Computed values

At the DFT-PBE level, PtZnZr4(1 0 0) (C2/m) (21.4 Å film) shows a mean density of states in a window of roughly ±0.2 eV centred on EF of 1.006 states/eV per atom. According to DFT-PBEsol, a (1 0 0)-oriented surface of nadorite (ClO2PbSb) (11.4 Å film) (remark: doubtful: it includes the strain energy of another functional's geometry) has a specific surface energy of 0.65 J/m^2.